Relaxed structures from a DFT study of P on Si's site next to vanadium (V, which isn't a vacancy) on Si's site in SiC (P63mc); 4H polytype, on the quasi-cubic site of Si and the quasi-cubic site of Si

They can include metastable forms, forms that only their symmetry keeps from distorting, and reference structures, such as a clean host or a free molecule. Many lattices were held, and may come from another functional. Learned potentials proposed many of the starting structures, and made any amorphous part.

A supercell with the defect (80 C, 1 P, 78 Si and 1 V atoms, charge +1, net moment 1 μB), relaxed in HSE06:
160
Lattice="-6.1558 10.6622 0 7.6948 -2.6655 -10.0772 -12.3116 -5.3311 0" pbc="T T T"
Si -0.003 -5.333 -10.066
Si -1.535 -2.666 -10.074
Si 1.548 -2.647 -10.07
Si 4.611 -2.64 -10.068
Si -6.179 -0.025 -10.072
Si -3.07 -0.018 -10.071
Si -7.716 2.658 -10.075
Si -1.517 2.673 -10.068
Si 0.005 5.322 -10.07
C -3.074 5.338 -8.256
C -6.155 -5.33 -8.188
C -3.075 -5.331 -8.189
C -7.696 -2.668 -8.186
C -4.616 -2.666 -8.187
C -1.536 -2.667 -8.186
C 1.538 -2.663 -8.188
C 4.618 -2.659 -8.186
C -9.237 0 -8.189
C -6.162 -0.006 -8.185
C -3.073 -0.007 -8.185
C -0.001 0.001 -8.189
C 3.078 0.002 -8.186
C -10.774 2.667 -8.187
C -7.698 2.665 -8.188
C -1.534 2.665 -8.187
C 1.541 2.666 -8.187
C -6.155 5.332 -8.187
C 0.001 5.333 -8.188
C -4.609 2.646 -8.149
Si -4.617 -6.218 -7.558
Si -6.157 -3.555 -7.558
Si -3.078 -3.555 -7.559
Si -0.003 -3.552 -7.554
Si -7.699 -0.892 -7.556
Si -4.619 -0.89 -7.559
Si -1.538 -0.893 -7.554
Si 1.538 -0.883 -7.557
Si 4.619 -0.88 -7.553
Si -9.237 1.776 -7.557
Si -6.165 1.768 -7.554
Si 0.007 1.775 -7.555
Si 3.079 1.778 -7.555
Si -7.699 4.439 -7.556
Si -4.628 4.431 -7.574
Si -1.525 4.435 -7.565
Si 1.542 4.44 -7.555
Si -3.078 7.128 -7.564
Si 0.002 7.112 -7.556
Si -3.068 1.766 -7.55
C -7.694 -6.218 -5.657
C -9.234 -3.553 -5.66
C -6.157 -3.555 -5.66
C -3.078 -3.554 -5.663
C -10.776 -0.888 -5.662
C -7.698 -0.888 -5.662
C -4.618 -0.886 -5.664
C -1.539 -0.89 -5.659
C 1.537 -0.89 -5.665
C -12.313 1.778 -5.664
C -9.235 1.777 -5.663
C -6.161 1.774 -5.658
C -3.072 1.771 -5.655
C 0.001 1.778 -5.662
C -10.773 4.443 -5.66
C -7.694 4.442 -5.662
C -4.61 4.447 -5.678
C -1.546 4.446 -5.675
C -6.158 7.108 -5.661
C -3.08 7.102 -5.674
Si -4.616 -2.662 -5.055
Si -6.152 -5.33 -5.035
Si -10.772 -2.664 -5.038
Si -7.695 -2.661 -5.044
Si -1.541 -2.664 -5.039
Si -9.235 0.001 -5.04
Si -6.158 -0.001 -5.039
Si -3.076 -0.002 -5.038
Si 0 0.001 -5.039
Si 3.075 0.001 -5.043
Si -10.772 2.665 -5.042
Si -7.697 2.665 -5.038
Si -4.615 2.664 -5.048
Si -1.537 2.665 -5.04
Si -9.233 5.332 -5.042
Si -6.154 5.332 -5.044
Si -3.078 5.332 -5.041
Si -0.001 5.333 -5.042
Si -4.619 7.997 -5.042
Si -1.539 7.996 -5.043
C -9.24 -5.334 -3.157
C -7.69 -2.658 -3.151
C -4.615 -2.657 -3.163
C -12.314 -0.001 -3.151
C -9.234 0.001 -3.151
C -0.001 0 -3.15
C -13.856 2.662 -3.153
C -10.772 2.663 -3.152
C -4.617 2.667 -3.155
C -1.538 2.667 -3.15
C -6.154 5.33 -3.154
C -3.079 5.33 -3.154
C -4.619 7.995 -3.152
C -10.77 -2.665 -3.147
C -6.156 -0.002 -3.142
C -3.079 -0.001 -3.143
C -7.697 2.666 -3.148
C -12.307 5.334 -3.123
C -9.233 5.333 -3.146
C -7.699 7.998 -3.142
Si -10.774 -4.442 -2.521
Si -7.714 -4.433 -2.539
Si -12.309 -1.777 -2.52
Si -9.232 -1.773 -2.523
Si -6.146 -1.778 -2.536
Si -3.083 -1.774 -2.533
Si -13.852 0.885 -2.52
Si -10.772 0.886 -2.521
Si -7.697 0.889 -2.522
Si -4.616 0.895 -2.523
Si -1.537 0.891 -2.523
Si -12.313 3.536 -2.527
Si -15.393 3.553 -2.523
Si -9.236 3.555 -2.523
Si -6.155 3.555 -2.523
Si -3.077 3.554 -2.522
Si -10.757 6.244 -2.537
Si -7.689 6.218 -2.522
Si -4.616 6.219 -2.522
Si -6.156 8.888 -2.523
C -13.918 6.259 -0.664
C -10.783 -4.445 -0.624
C -12.306 -1.781 -0.623
C -9.219 -1.769 -0.625
C -6.096 -1.799 -0.603
C -13.858 0.872 -0.624
C -10.766 0.875 -0.624
C -7.69 0.883 -0.624
C -4.616 0.896 -0.623
C -1.543 0.883 -0.625
C -12.319 3.461 -0.637
C -3.078 3.55 -0.625
C -15.399 3.551 -0.625
C -9.244 3.566 -0.625
C -6.156 3.556 -0.625
C -7.683 6.221 -0.623
C -4.615 6.218 -0.625
C -10.7 6.353 -0.628
C -9.276 8.883 -0.6
C -6.17 8.888 -0.625
V -12.321 5.322 -0.056
Si -10.769 -2.668 -0.001
Si -12.313 -0.006 0
Si -0.007 0 0.001
Si -7.694 2.669 -0.001
Si -4.617 2.672 0.001
Si -1.539 2.666 -0.002
Si -6.147 5.328 0.001
Si -3.082 5.323 0
P -10.754 8.023 -0.001
Si -4.626 7.992 -0.001
